Calculated properties

* O vacancy close to the o-HfO₂(100)/a-SiO₂ heterointerface, orthorhombic HfO₂, 3.0 Å from interface 1, Hf CN = 4: HSE06 (remark: one site in one model; this method missed its lab check; includes rebonding) Franck–Condon level for the +2 → +1 charge change, measured up from the VBM of orthorhombic HfO₂ 5.38 eV, E_rel (q: +2 → +1, after the vertical transition) 1.32 eV, Franck–Condon level for the +1 → +2 charge change, measured up from the VBM of orthorhombic HfO₂ 2.62 eV, E_rel (q: +1 → +2, after the vertical transition) 1.44 eV, mass-weighted displacement ΔQ between charge states +2 and +1 8.3 amu^½ Å